Q: What does HISS give for O_i in amorphous InGaZnO₄ generated with a cooling rate of 270 K/ps (peroxo site, q = 0 geometry: d(O–Ga) = 1.95 Å, d(O–Zn) = 2.02 Å, d(O′–Zn) = 1.95 Å, d(O′–In) = 2.15 Å) (remark: a learned potential made the glass; not checked against measurements, and a related check on crystals missed; a single hole may be bound too weakly; one site in one model)?
A: The defect correlation energy U_eff is -0.76 eV.